Computed values

hexagonal Ni$_{2}$P in P$\bar{6}$2m, neutral Ni vacancy (4-fold site), 27-atom cell, Ni-rich by PBEsol -> defect formation energy 1.03 eV
monoclinic Ga$_{4}$Al$_{4}$P$_{3}$As$_{5}$ in Pm, Si incorporated on the Ga sublattice (site 4 of 4), 1 in 8 by r2SCAN -> theoretical max. energy gap near E$_{F}$ 0.980 eV, theoretical gap between the highest occupied and lowest unoccupied levels 0.000 eV